With DFT-r2SCAN, we obtain for GeAsSeS glass (atomic ratio Ge:As:Se:S = 36:21:25:18) (remark: a learned potential made the glass) a zero-frequency dielectric constant of 15.5.